We ran vdW-DF2 on 3-hexyne adsorbed on bare Co(0001) (coverage 0.68 per nm², intact) and found that its d_min(C_ads-Co_surf) is 2.10 Å.